Computed values

a Pca2_1 Hf<sub>0.5</sub>Zr<sub>0.5</sub>O<sub>2</sub>(111) ferroelectric capacitor with Si-terminated CoSi<sub>2</sub>(111) electrodes under short-circuit boundary conditions (6-cation-layer single-domain film, chemically ordered alloy, fluorite-type CoSi<sub>2</sub> electrodes strained to match it, atomically abrupt interfaces, cubic fluorite as the polarization reference) was studied in PBEsol on r2SCAN+rVV10 geometries (remark: the same calculation in r2SCAN+rVV10 missed its lab check; includes any change in the interface's bonding), where its change in the electron barrier on polarization switching (pointing away from the electrode minus toward it) equals -0.04 eV. Within r2SCAN+rVV10, a shorted capacitor of wurtzite Al0.75Sc0.25N (0001) between Ta-ended TaN(111) electrodes (8 cation planes thick, ordered alloy with zigzag chains of the rarer cation, rock-salt TaN strained to fit the film, abrupt single-domain model) (remark: this method missed its lab check; an electrode reconstructed; includes any change in the interface's bonding) is found to have a change in the electron barrier on polarization switching (pointing away from the electrode minus toward it) of -0.25 eV, a change in the electron barrier on polarization switching (pointing away from the electrode minus toward it, scaled to a thick film) of -0.24 eV and an effective screening length of -0.009 Å. the W/o-Hf<sub>0.5</sub>Zr<sub>0.5</sub>O<sub>2</sub>/W stack in short circuit ((001)-oriented Pca2_1 film, (110)-oriented metal) (8 cation planes thick, ordered alloy, bcc W strained to fit the film, abrupt single-domain model, polarization counted from cubic fluorite, with Nb in place of all the outermost cations and 1/2 O added for each outermost cation at its top interface, at the top electrode) was studied in r2SCAN+rVV10 (remark: this method missed its lab check; includes any change in the interface's bonding), where its change in the electron barrier on polarization switching (pointing away from the electrode minus toward it) equals 0.20 eV, its change in the electron barrier on polarization switching (pointing away from the electrode minus toward it, scaled to a thick film) equals 0.19 eV and its effective screening length equals 0.015 Å. a shorted capacitor of tetragonal (P4mm) PbTiO3 (001) between Pt(001) electrodes (17 cation planes thick, ending in PbO, fcc Pt strained to fit the film, abrupt single-domain model, with Ca in place of all the outermost cations at its top interface, at the top electrode) was studied in RPBE on r2SCAN+rVV10 geometries (remark: the same calculation in r2SCAN+rVV10 missed its lab check; carriers spilled into the film in r2SCAN+rVV10, so barriers and fields reflect a pinned band edge, not the interface; includes any change in the interface's bonding), where its change in the electron barrier on polarization switching (pointing away from the electrode minus toward it) equals 1.68 eV. the Ru/o-Hf<sub>0.5</sub>Zr<sub>0.5</sub>O<sub>2</sub>/Ru stack in short circuit ((111)-oriented Pca2_1 film, (0001)-oriented metal) (6 cation planes thick, ordered alloy, hcp Ru strained to fit the film, abrupt single-domain model, polarization counted from cubic fluorite, with 1/2 O added and 1/2 H added for each outermost cation at its top interface, at the top electrode) was studied in r2SCAN+rVV10 (remark: this method missed its lab check; includes any change in the interface's bonding), where its change in the electron barrier on polarization switching (pointing away from the electrode minus toward it) equals -0.29 eV, its change in the electron barrier on polarization switching (pointing away from the electrode minus toward it, scaled to a thick film) equals -0.26 eV and its effective screening length equals -0.036 Å. Within LDA on r2SCAN+rVV10 geometries, a shorted capacitor of polar (Pca21) HfO2 (001) between Pd(111) electrodes (8 cation planes thick, fcc Pd strained to fit the film, abrupt single-domain model, polarization counted from cubic fluorite) (remark: the same calculation in r2SCAN+rVV10 missed its lab check; the electrode is strained by up to 5.3%; an electrode reconstructed; includes any change in the interface's bonding) is found to have a change in the electron barrier on polarization switching (pointing away from the electrode minus toward it) of -0.37 eV. Within r2SCAN+rVV10, an MFM capacitor at 0 V (ferroelectric: tetragonal P4mm BaTiO<sub>3</sub> (001), both electrodes: Al (001)) (17 cation planes thick, ending in BaO, fcc Al strained to fit the film, abrupt single-domain model) (remark: this method missed its lab check; an electrode reconstructed; sensitive to spin; carriers spilled into the film in r2SCAN+rVV10, so barriers and fields reflect a pinned band edge, not the interface; rough, as the potential in the film isn't linear; includes any change in the interface's bonding) is found to have a change in the electron barrier on polarization switching (pointing away from the electrode minus toward it) of 0.02 eV, a change in the electron barrier on polarization switching (pointing away from the electrode minus toward it, scaled to a thick film) of 0.06 eV and an effective screening length of 0.008 Å. Within TASK on r2SCAN+rVV10 geometries, a (001)-oriented SrMoO<sub>3</sub>/P4mm-PbTiO<sub>3</sub>/SrMoO<sub>3</sub> heterostructure with SrO-terminated electrodes under short-circuit boundary conditions (film: 17 cation layers, termination: TiO<sub>2</sub>, electrodes: SrMoO<sub>3</sub> (cubic perovskite) strained to the film, model: abrupt single-domain) (remark: the same calculation in r2SCAN+rVV10 missed its lab check; sensitive to the k-mesh; carriers spilled into the film in r2SCAN+rVV10, so barriers and fields reflect a pinned band edge, not the interface; includes any change in the interface's bonding) is found to have a change in the electron barrier on polarization switching (pointing away from the electrode minus toward it) of 1.31 eV. a shorted capacitor of polar (Pca21) Hf0.5Zr0.5O2 (001) between Ta(001) electrodes (8 cation planes thick, ordered alloy, bcc Ta strained to fit the film, abrupt single-domain model, polarization counted from cubic fluorite) was studied in RPBE on r2SCAN+rVV10 geometries (remark: the same calculation in r2SCAN+rVV10 missed its lab check; includes any change in the interface's bonding), where its change in the electron barrier on polarization switching (pointing away from the electrode minus toward it) equals 0.30 eV. a short-circuited VN(111)/HfO<sub>2</sub>(001)/VN(111) capacitor with a polar Pca2_1 film and N-terminated electrodes (8-cation-layer film, NaCl-type VN coherently strained to it, single domain, atomically abrupt interfaces, cubic fluorite as the polarization reference) was studied in RPBE on r2SCAN+rVV10 geometries (remark: the same calculation in r2SCAN+rVV10 missed its lab check; an electrode reconstructed; includes any change in the interface's bonding), where its change in the electron barrier on polarization switching (pointing away from the electrode minus toward it) equals -1.47 eV. t-BaTiO<sub>3</sub>(001) (space group P4mm) between TiN(001) electrodes in short circuit (17 cation planes thick, ending in TiO2, rock-salt TiN strained to fit the film, abrupt single-domain model) was studied in TASK on r2SCAN+rVV10 geometries (remark: the same calculation in r2SCAN+rVV10 missed its lab check; the electrode is strained by up to 6.1%; carriers spilled into the film in r2SCAN+rVV10, so barriers and fields reflect a pinned band edge, not the interface; includes any change in the interface's bonding), where its change in the electron barrier on polarization switching (pointing away from the electrode minus toward it) equals 0.19 eV. a (001)-oriented LaNiO<sub>3</sub>/P4mm-KNbO<sub>3</sub>/LaNiO<sub>3</sub> heterostructure with NiO<sub>2</sub>-terminated electrodes under short-circuit boundary conditions (film: 17 cation layers, termination: KO, electrodes: LaNiO<sub>3</sub> (cubic perovskite) strained to the film, model: abrupt single-domain) was studied in RPBE on r2SCAN+rVV10 geometries (remark: the same calculation in r2SCAN+rVV10 missed its lab check; sensitive to spin; carriers spilled into the film in r2SCAN+rVV10, so barriers and fields reflect a pinned band edge, not the interface; includes any change in the interface's bonding), where its change in the electron barrier on polarization switching (pointing away from the electrode minus toward it) equals 0.65 eV. a short-circuited HfN(111)/Hf<sub>0.5</sub>Zr<sub>0.5</sub>O<sub>2</sub>(001)/HfN(111) capacitor with a polar Pca2_1 film and Hf-terminated electrodes (abrupt monodomain MFM stack, ordered alloy of 8 cation layers, rs-HfN strained to the ferroelectric's lattice, P with respect to cubic fluorite) was studied in r2SCAN+rVV10 (remark: this method missed its lab check; the electrode is strained by up to 5.3%; includes any change in the interface's bonding), where its change in the electron barrier on polarization switching (pointing away from the electrode minus toward it) equals 0.34 eV, its change in the electron barrier on polarization switching (pointing away from the electrode minus toward it, scaled to a thick film) equals 0.38 eV and its effective screening length equals 0.030 Å. Within PBEsol with a finer k-mesh on r2SCAN+rVV10 geometries, a short-circuited NiAl(001)/AlN(0001)/NiAl(001) capacitor with a wurtzite film and Ni-terminated electrodes (8 cation layers thick, CsCl-type NiAl strained to match the film, abrupt interfaces, single domain) (remark: the same calculation in r2SCAN+rVV10 missed its lab check; the electrode is strained by up to 6.0%; includes any change in the interface's bonding) is found to have a change in the electron barrier on polarization switching (pointing away from the electrode minus toward it) of 0.57 eV. Within TASK on r2SCAN+rVV10 geometries, (0001)-oriented wurtzite AlN between shorted (001)-oriented platinum electrodes (8 cation layers, fcc platinum pseudomorphic to the film, single ferroelectric domain, abrupt junctions) (remark: the same calculation in r2SCAN+rVV10 missed its lab check; includes any change in the interface's bonding) is found to have a change in the electron barrier on polarization switching (pointing away from the electrode minus toward it) of -0.20 eV. a (001)-oriented SrRuO<sub>3</sub>/P4mm-BaTiO<sub>3</sub>/SrRuO<sub>3</sub> heterostructure with SrO-terminated electrodes under short-circuit boundary conditions (17 cation planes thick, ending in TiO2, cubic perovskite SrRuO3 strained to fit the film, abrupt single-domain model, with Hf in place of all the outermost cations at its top interface, at the bottom electrode) was studied in PBEsol with a finer k-mesh on r2SCAN+rVV10 geometries (remark: the same calculation in r2SCAN+rVV10 missed its lab check; a band edge may be pinned at the Fermi level; includes any change in the interface's bonding), where its change in the electron barrier on polarization switching (pointing away from the electrode minus toward it) equals 0.72 eV. the Ti/o-ZrO<sub>2</sub>/Ti stack in short circuit ((111)-oriented Pca2_1 film, (0001)-oriented metal) (6 cation planes thick, hcp Ti strained to fit the film, single domain, polarization counted from cubic fluorite) was studied in r2SCAN+rVV10 (remark: this method missed its lab check; the electrode is strained by up to 7.4%; an electrode reconstructed; an interface reacted; includes any change in the interface's bonding), where its change in the electron barrier on polarization switching (pointing away from the electrode minus toward it) equals -0.10 eV, its change in the electron barrier on polarization switching (pointing away from the electrode minus toward it, scaled to a thick film) equals -0.09 eV and its effective screening length equals -0.013 Å. Within PBEsol with a finer k-mesh on r2SCAN+rVV10 geometries, a short-circuited VN(111)/Al<sub>0.67</sub>Sc<sub>0.33</sub>N(0001)/VN(111) capacitor with a wurtzite film and V-terminated electrodes (t<sub>FE</sub> = 8 cation layers, ordered alloy (minority-cation zigzag chains), B1-VN strained to match the FE, single domain, abrupt electrode/FE interfaces) (remark: the same calculation in r2SCAN+rVV10 missed its lab check; an electrode reconstructed; includes any change in the interface's bonding) is found to have a change in the electron barrier on polarization switching (pointing away from the electrode minus toward it) of -0.70 eV. Within PBEsol with a finer k-mesh on r2SCAN+rVV10 geometries, (0001)-oriented wurtzite Al<sub>0.67</sub>Sc<sub>0.33</sub>N between shorted (111)-oriented platinum electrodes (8 cation planes thick, ordered alloy with zigzag chains of the rarer cation, fcc Pt strained to fit the film, abrupt single-domain model, with 1/3 N removed for each outermost cation at its top interface, at the top electrode) (remark: the same calculation in r2SCAN+rVV10 missed its lab check; a band edge may be pinned at the Fermi level; includes any change in the interface's bonding) is found to have a change in the electron barrier on polarization switching (pointing away from the electrode minus toward it) of 1.21 eV. Within LDA on r2SCAN+rVV10 geometries, a (001)-oriented SrRuO<sub>3</sub>/P4mm-PbZr<sub>0.5</sub>Ti<sub>0.5</sub>O<sub>3</sub>/SrRuO<sub>3</sub> heterostructure with RuO<sub>2</sub>-terminated electrodes under short-circuit boundary conditions (17 cation planes thick, ending in PbO, ordered alloy, cubic perovskite SrRuO3 strained to fit the film, abrupt single-domain model) (remark: the same calculation in r2SCAN+rVV10 missed its lab check; sensitive to spin; includes any change in the interface's bonding) is found to have a change in the electron barrier on polarization switching (pointing away from the electrode minus toward it) of 1.06 eV. a short-circuited TiN(111)/Hf<sub>0.5</sub>Zr<sub>0.5</sub>O<sub>2</sub>(001)/TiN(111) capacitor with a polar Pca2_1 film and Ti-terminated electrodes (8 cation planes thick, ordered alloy, rock-salt TiN strained to fit the film, abrupt single-domain model, polarization counted from cubic fluorite, with 1/2 O removed for each outermost cation at its top interface, at the bottom electrode) was studied in PBEsol with a finer k-mesh on r2SCAN+rVV10 geometries (remark: the same calculation in r2SCAN+rVV10 missed its lab check; includes any change in the interface's bonding), where its change in the electron barrier on polarization switching (pointing away from the electrode minus toward it) equals 0.27 eV. the W/o-HfO<sub>2</sub>/W stack in short circuit ((001)-oriented Pca2_1 film, (110)-oriented metal) (single-domain ferroelectric 8 cation planes thick, misfit taken up by straining bcc W, abrupt interfaces, taking P = 0 for cubic fluorite) was studied in PBEsol on r2SCAN+rVV10 geometries (remark: the same calculation in r2SCAN+rVV10 missed its lab check; includes any change in the interface's bonding), where its change in the electron barrier on polarization switching (pointing away from the electrode minus toward it) equals -0.25 eV. a shorted capacitor of polar (Pca21) Hf0.5Zr0.5O2 (001) between Au(111) electrodes (8 cation planes thick, ordered alloy, fcc Au strained to fit the film, abrupt single-domain model, polarization counted from cubic fluorite) was studied in r2SCAN+rVV10 (remark: this method missed its lab check; an electrode reconstructed; includes any change in the interface's bonding), where its change in the electron barrier on polarization switching (pointing away from the electrode minus toward it) equals 0.02 eV, its change in the electron barrier on polarization switching (pointing away from the electrode minus toward it, scaled to a thick film) equals 0.02 eV and its effective screening length equals 0.001 Å. a short-circuited TaN(111)/Al<sub>0.75</sub>Y<sub>0.25</sub>N(0001)/TaN(111) capacitor with a wurtzite film and N-terminated electrodes (t<sub>FE</sub> = 8 cation layers, ordered alloy (minority-cation zigzag chains), B1-TaN strained to match the FE, single domain, abrupt electrode/FE interfaces) was studied in RPBE on r2SCAN+rVV10 geometries (remark: the same calculation in r2SCAN+rVV10 missed its lab check; the electrode is strained by up to 7.8%; an electrode reconstructed; includes any change in the interface's bonding), where its change in the electron barrier on polarization switching (pointing away from the electrode minus toward it) equals -0.26 eV. a shorted capacitor of wurtzite AlN (0001) between Rh(001) electrodes (8 cation planes thick, fcc Rh strained to fit the film, abrupt single-domain model) was studied in r2SCAN+rVV10 (remark: this method missed its lab check; includes any change in the interface's bonding), where its change in the electron barrier on polarization switching (pointing away from the electrode minus toward it) equals 0.06 eV, its change in the electron barrier on polarization switching (pointing away from the electrode minus toward it, scaled to a thick film) equals 0.06 eV and its effective screening length equals 0.002 Å. Within RPBE on r2SCAN+rVV10 geometries, a shorted capacitor of wurtzite Al0.67Sc0.33N (0001) between Ti-ended TiC(111) electrodes (8 cation planes thick, ordered alloy with zigzag chains of the rarer cation, rock-salt TiC strained to fit the film, abrupt single-domain model) (remark: the same calculation in r2SCAN+rVV10 missed its lab check; the electrode is strained by up to 7.1%; a band edge is near the Fermi level in r2SCAN+rVV10, so carriers may spill into the film; includes any change in the interface's bonding) is found to have a change in the electron barrier on polarization switching (pointing away from the electrode minus toward it) of 0.40 eV. Within LDA on r2SCAN+rVV10 geometries, a short-circuited RhAl(001)/Al<sub>0.67</sub>Sc<sub>0.33</sub>N(0001)/RhAl(001) capacitor with a wurtzite film and Rh-terminated electrodes (thickness 8 cation layers, zigzag-chain ordering of the minority cation, RhAl in the CsCl structure strained to the film's in-plane lattice, single domain, abrupt interfaces) (remark: the same calculation in r2SCAN+rVV10 missed its lab check; the electrode is strained by up to 5.3%; includes any change in the interface's bonding) is found to have a change in the electron barrier on polarization switching (pointing away from the electrode minus toward it) of 0.85 eV. a (001)-oriented polar orthorhombic HfO<sub>2</sub> film (space group Pca2_1) between two short-circuited IrAl(110) electrodes (single-domain film of 8 cation layers, sharp interfaces, IrAl (CsCl structure) strained to the film lattice, P relative to cubic fluorite) was studied in LDA on r2SCAN+rVV10 geometries (remark: the same calculation in r2SCAN+rVV10 missed its lab check; sensitive to the k-mesh; includes any change in the interface's bonding), where its change in the electron barrier on polarization switching (pointing away from the electrode minus toward it) equals 0.00 eV. Within spin-polarized r2SCAN+rVV10 on geometries relaxed without spin, (0001)-oriented wurtzite ZnO between shorted (111)-oriented platinum electrodes (8 cation layers, fcc platinum pseudomorphic to the film, single ferroelectric domain, abrupt junctions) (remark: the same calculation in r2SCAN+rVV10 missed its lab check; carriers spilled into the film in r2SCAN+rVV10, so barriers and fields reflect a pinned band edge, not the interface; includes any change in the interface's bonding) is found to have a change in the electron barrier on polarization switching (pointing away from the electrode minus toward it) of -0.64 eV. Within RPBE on r2SCAN+rVV10 geometries, a shorted capacitor of polar (Pca21) HfO2 (111) between Si-ended NiSi2(111) electrodes (6 cation planes thick, fluorite-type NiSi2 strained to fit the film, abrupt single-domain model, polarization counted from cubic fluorite) (remark: the same calculation in r2SCAN+rVV10 missed its lab check; the electrode is strained by up to 6.5%; includes any change in the interface's bonding) is found to have a change in the electron barrier on polarization switching (pointing away from the electrode minus toward it) of -0.43 eV. (0001)-oriented wurtzite ZnO between shorted (111)-oriented rhodium electrodes (8 cation layers, fcc rhodium pseudomorphic to the film, single ferroelectric domain, abrupt junctions) was studied in r2SCAN+rVV10 (remark: this method missed its lab check; carriers spilled into the film in r2SCAN+rVV10, so barriers and fields reflect a pinned band edge, not the interface; includes any change in the interface's bonding), where its change in the electron barrier on polarization switching (pointing away from the electrode minus toward it) equals -0.70 eV, its change in the electron barrier on polarization switching (pointing away from the electrode minus toward it, scaled to a thick film) equals -0.67 eV and its effective screening length equals -0.035 Å. a short-circuited IrAl/BaTiO<sub>3</sub>/IrAl (001) heterostructure with Ir-terminated IrAl and with BaTiO<sub>3</sub> in the tetragonal P4mm phase (16 cation planes thick, ending in TiO2 below and BaO above, CsCl-type IrAl strained to fit the film, abrupt single-domain model, at the top electrode) was studied in spin-polarized r2SCAN+rVV10 on geometries relaxed without spin (remark: the same calculation in r2SCAN+rVV10 missed its lab check; the electrode is strained by up to 6.2%; carriers spilled into the film in r2SCAN+rVV10, so barriers and fields reflect a pinned band edge, not the interface; includes any change in the interface's bonding), where its change in the electron barrier on polarization switching (pointing away from the electrode minus toward it) equals -0.94 eV.